First-principles data

Task: estimate the HISS result for substitutional Ga on an Hf site near the amorphous HfO₂/amorphous InGa₃Zn₂O₈ interface (interface 2, depth 1.5 Å into a-HfO₂, 6 oxygen neighbors) (remark: one site in one model; shallow levels aren't counted).
Answer: stable charge with the Fermi level at the VBM of amorphous InGa3Zn2O8 1 e and stable charge with the Fermi level at the CBM of amorphous InGa3Zn2O8 -1 e